Ru2MgGd3 in P4/mmm by DFT-r2SCAN → ΔHf -0.24 eV per atom
FeTaAs in Pnma by DFT-r2SCAN → ΔHf -0.26 eV per atom
GaLiGe2Se6 in Cc by DFT-r2SCAN → ΔHf -0.60 eV per atom
Co7Fe in Im-3m by r²SCAN+rVV10 → ΔHf -0.05 eV per atom
Nb13Ta3 in Amm2 by DFT-r2SCAN → ΔHf 0.00 eV per atom
VCa11Sr4O16 in I4/mmm by DFT-r2SCAN → ΔHf -3.03 eV per atom
TiInS2 in R-3m by DFT-r2SCAN → ΔHf -1.19 eV per atom
Co4Fe5Ge in C2/m by DFT-r2SCAN → ΔHf -0.18 eV per atom
FeZrP in Pnma, spin-restricted by DFT-r2SCAN → ΔHf -0.96 eV per atom
Th2Ag2Zn15 in R-3m by DFT-r2SCAN → ΔHf -0.25 eV per atom
In8Ca3Li3 in Immm by r²SCAN+rVV10 → ΔHf -0.45 eV per atom
Cu4BaAs2 in R-3m by DFT-PBEsol → ΔHf -0.35 eV per atom
Nb4Rh in R-3m by DFT-r2SCAN → ΔHf -0.18 eV per atom
GaBiO3 in Pnma by r²SCAN+U+rVV10 → ΔHf -1.74 eV per atom
TaW in Cmmm by r²SCAN+rVV10 → ΔHf -0.06 eV per atom
WBa3N4 in Pbca by r²SCAN+rVV10 → ΔHf -1.19 eV per atom
K3O(NO2) in I4cm by DFT-r2SCAN → ΔHf -1.07 eV per atom
Re2B3 in P63/mmc by DFT-r2SCAN → ΔHf -0.41 eV per atom
Ga4Pd3Y2 in Cmce by DFT-r2SCAN → ΔHf -0.80 eV per atom
In2TeSe2 in R-3m by DFT-r2SCAN → ΔHf -0.54 eV per atom
Sn4TlRu in Cmcm by r²SCAN+rVV10 → ΔHf 0.05 eV per atom
CdAg2GeS4 in Pmn21 by DFT-r2SCAN → ΔHf -0.45 eV per atom
Sn5Y12S28 in P1 by r²SCAN+rVV10 → ΔHf -1.76 eV per atom
Ca4Al2Si2O11 in C2 by PBE0 → ΔHf -3.13 eV per atom